Task: estimate the GGA-PBEsol result for Y3Ru (100) in Pnma (t_film = 3.6 Å).
Answer: surface energy 1.18 J/m²

Task: estimate the GGA-PBE result for the (11-20) surface of B2NP in R3m (8.7 Å film) (remark: doubtful: it includes the strain energy of another functional's geometry).
Answer: surface energy 0.35 J/m²

Q: What does DFT-LDA give for Co3NiSi2 (010) in P21/m (t_film = 5.5 Å)?
A: The surface energy is 2.81 J/m².

Task: estimate the DFT-LDA result for AlTaO4 (100) in C2/m (t_film = 11.6 Å) (remark: doubtful: it includes the strain energy of another functional's geometry).
Answer: surface energy 1.78 J/m²

Q: What does GGA-PBE give for hexagonal Na3Sb (0001) (t_film = 9.5 Å)?
A: The surface energy is 0.26 J/m².

Q: What does r²SCAN+SOC give for ThGeTe (100) in I4/mmm (t_film = 6.3 Å) (remark: doubtful: it includes the strain energy of another functional's geometry)?
A: The surface energy is 1.03 J/m².

Task: estimate the GGA-PBE result for the (010) surface of orthorhombic NiGe in Pnma (5.2 Å film).
Answer: surface energy 1.38 J/m²

Task: estimate the GGA-PBEsol result for InGa2B2P5 (100) in I-4m2 (t_film = 7.2 Å).
Answer: surface energy 0.82 J/m²